DFT results

## rhombohedral Li3RhSi (space group #166)
r2SCAN+rVV10 results
formation energy: -0.45 eV per atom

## rhombohedral Li3PtTl (space group #160)
r²SCAN results
formation energy: -0.41 eV per atom

## Ca2SbSeI5 (space group C2/m)
r2SCAN+rVV10 results
formation energy: -1.33 eV per atom

## VNiGe (space group Pnma)
r²SCAN results
formation energy: -0.40 eV per atom

## monoclinic GeB2O3F2 (space group #12)
r2SCAN+D4 results
formation energy: -2.37 eV per atom

## monoclinic Na2Cr3As3 (space group #6)
r²SCAN results
formation energy: -0.38 eV per atom

## orthorhombic LaNiGe (space group #62)
r²SCAN results
formation energy: -0.70 eV per atom

## rhombohedral magnesium indium selenide (space group #166)
r2SCAN+rVV10 results
formation energy: -0.92 eV per atom

## orthorhombic Th(AsO4)Cl (space group #63)
r²SCAN results
formation energy: -2.53 eV per atom

## orthorhombic Li2Rh3B2 (space group #55)
r²SCAN results
formation energy: -0.53 eV per atom

## monoclinic NaYNiRuO6 (space group #4)
r2SCAN+U results
formation energy: -2.00 eV per atom

## cubic Rh2InPb (space group #225)
r²SCAN results
formation energy: -0.18 eV per atom

## monoclinic La2RuVO6 (space group #14)
r²SCAN results
formation energy: -2.86 eV per atom

## orthorhombic ZnMnVO4 (space group #74)
r2SCAN+U results
formation energy: -2.12 eV per atom

## monoclinic BeHF (space group #12)
r2SCAN+rVV10 results
formation energy: -1.77 eV per atom

## tetragonal MnReF6 (space group #87)
r2SCAN+U results
formation energy: -2.58 eV per atom